{"compound": "melt-quenched amorphous Ge–Sb–Te–Se (28 at.% Ge, 19 at.% Sb, 28 at.% Te and 25 at.% Se)", "method": "r2SCAN+rVV10", "remark": "a learned potential made the glass", "density [g cm⁻³]": 5.375, "Young's modulus E [GPa]": 25.261, "mean coordination number ⟨r⟩": 2.827, "average bond length [Å]": 2.671, "formation energy per atom [eV atom⁻¹]": -0.047}
{"compound": "melt-quenched amorphous Nb₀.₅₈Ti₀.₂₇Ga₀.₁₅Ox", "method": "r2SCAN+rVV10", "remark": "a learned potential made the glass", "density [g cm⁻³]": 4.36}